{"compound": "gas-phase reaction Ga(OSiMe3)3 → Ga(OSiMe3)2 + OSiMe3", "method": "a collision-limit estimate on CCSD(T)//PBE0-D3(BJ)", "remark": "not checked against measurements", "log10 of an upper bound on the high-pressure rate constant in s⁻¹ at 200 °C": -30.1, "log10 of an upper bound on the high-pressure rate constant in s⁻¹ at 300 °C": -21.1, "log10 of an upper bound on the high-pressure rate constant in s⁻¹ at 400 °C": -14.8}